First-principles data

single Nb adatom on a free-standing pristine 1T-PtSe2 monolayer / r²SCAN+rVV10 (remark: not checked against measurements; may not be converged) / barrier to cross the sheet from its landing position 1.13 eV
single Cu adatom on a free-standing pristine 1T-TiS2 monolayer / RPBE on r²SCAN+rVV10 geometries (remark: not checked against measurements) / barrier to cross the sheet from its landing position 2.01 eV
individual Na atom on a free-standing 1H-WSe2 membrane with a defect cut from its upper face by removing one W and three Se atoms bonded to it / r²SCAN+rVV10 (remark: not checked against measurements; leaving the opening costs more) / penetration barrier from above, relative to the landing site 1.17 eV / through-sheet diffusion barrier from below, starting at the landing site 1.10 eV
one Ir atom on substrate-free monolayer 1H-MoTe2 with one vacant Mo site / RPBE on r²SCAN+rVV10 geometries (remark: not checked against measurements; a trap on the path costs more to leave; leaving the opening costs more) / barrier to cross the sheet from its landing position 0.53 eV
single ruthenium adatom on suspended monolayer GaS without defects / r²SCAN+rVV10 (remark: not checked against measurements; a trap on the path costs more to leave; the highest hop lies on one face, not in the crossing) / barrier to cross the sheet from its landing position 0.04 eV
one Rh atom on free-standing monolayer 1H-TaS2 with two S vacancies, one in each face and as close as they can be / r²SCAN+rVV10 on rev-vdW-DF2 geometries (remark: not checked against measurements; leaving the opening costs more; noisy, as this method makes the sheet falsely magnetic) / barrier to cross the sheet from its landing position 1.68 eV
one Zn atom on free-standing monolayer 1H-WSe2 with two neighbouring Se vacancies in the upper face / rev-vdW-DF2 on r²SCAN+rVV10 geometries (remark: not checked against measurements) / penetration barrier from above, relative to the landing site 2.96 eV / through-sheet diffusion barrier from below, starting at the landing site 2.62 eV / trans-sheet penetration energy barrier measured from the deepest adsorption or binding site 2.89 eV
single Ti adatom on a free-standing pristine 1T-TiS2 monolayer / rev-vdW-DF2 on r²SCAN+rVV10 geometries (remark: not checked against measurements) / barrier to cross the sheet from its landing position 1.69 eV
single ruthenium adatom on suspended monolayer WSe2 (1H polytype) without defects / RPBE on r²SCAN+rVV10 geometries (remark: not checked against measurements; assumes that the spin changes freely) / barrier to cross the sheet from its landing position 1.63 eV
lone lithium adatom on suspended monolayer 1H-TaS2 with one oxygen dopant replacing an S atom of the upper face / RPBE on rev-vdW-DF2 geometries (remark: not checked against measurements) / penetration barrier from above, relative to the landing site 3.80 eV / through-sheet diffusion barrier from below, starting at the landing site 3.71 eV
single Zr atom on free-standing graphene with a C monovacancy / HSE06+rVV10 on r²SCAN+rVV10 geometries (remark: not checked against measurements; leaving the opening costs more) / barrier to cross the sheet from its landing position 5.19 eV
single Ta adatom on a free-standing pristine 1T-PtS2 monolayer / rev-vdW-DF2 on r²SCAN+rVV10 geometries (remark: not checked against measurements) / barrier to cross the sheet from its landing position 2.75 eV
one Fe atom on substrate-free graphene with a V_6 hole (one C6 ring removed) and one F attached to each of its 6 rim atoms / HSE06+rVV10 on r²SCAN+rVV10 geometries (remark: not checked against measurements; a trap on the path costs more to leave; assumes that the spin changes freely) / barrier to cross the sheet from its landing position 0.97 eV
isolated Nb atom on substrate-free 1H-MoSe2 single layer with a through-thickness Se divacancy, one Se atom missing from each face at the same lateral site / HSE06+rVV10 on r²SCAN+rVV10 geometries (remark: not checked against measurements; leaving the opening costs more) / barrier to cross the sheet from its landing position 2.03 eV
single antimony adatom on suspended monolayer InSe without defects / RPBE on r²SCAN+rVV10 geometries (remark: not checked against measurements; assumes that the spin changes freely) / barrier to cross the sheet from its landing position 1.41 eV
single sodium adatom on suspended monolayer GaS without defects / HSE06+rVV10 on r²SCAN+rVV10 geometries (remark: not checked against measurements) / barrier to cross the sheet from its landing position 2.31 eV
one W atom on free-standing monolayer 1H-MoS2 with two S vacancies, one in each face and as close as they can be, at 4% biaxial tension / r²SCAN+rVV10 (remark: not checked against measurements; assumes that the spin changes freely) / barrier to cross the sheet from its landing position 1.79 eV
one Rh atom on free-standing pristine monolayer 1H-MoS2 / r²SCAN+rVV10 (remark: not checked against measurements) / barrier to cross the sheet from its landing position 4.11 eV
single Mo atom on unsupported graphene with a 5-7-7-5 Stone-Wales defect / RPBE on r²SCAN+rVV10 geometries (remark: not checked against measurements; assumes that the spin changes freely) / barrier to cross the sheet from its landing position 2.76 eV
single Ga atom on freestanding monolayer h-BN with one N vacancy / RPBE on r²SCAN+rVV10 geometries (remark: not checked against measurements) / penetration barrier from above, relative to the landing site 3.49 eV / through-sheet diffusion barrier from below, starting at the landing site 3.50 eV
one Zn atom on free-standing graphene with a four-atom hole (one C and its three neighbours) / r²SCAN+rVV10 (remark: not checked against measurements; a lower path may be missing) / barrier to cross the sheet from its landing position 0.74 eV
one Na atom on free-standing monolayer h-BN with a 21.8° tilt boundary of pentagons and heptagons, with N-N bonds / rev-vdW-DF2 on r²SCAN+rVV10 geometries (remark: not checked against measurements) / penetration barrier from above, relative to the landing site 5.35 eV / through-sheet diffusion barrier from below, starting at the landing site 5.32 eV
single Zn atom on freestanding pristine hexagonal bilayer SiO2 / r²SCAN+rVV10 (remark: not checked against measurements) / barrier to cross the sheet from its landing position 0.96 eV
one H atom on free-standing monolayer h-BN with a divacancy / HSE06-D3(BJ) on r²SCAN+rVV10 geometries (remark: r2SCAN+rVV10 missed the one such barrier measured; only between two bound sites, not for getting free; leaving the opening costs more; partly strain, at r2SCAN+rVV10's lattice constant) / E_a for sheet penetration from the landing site 0.00 eV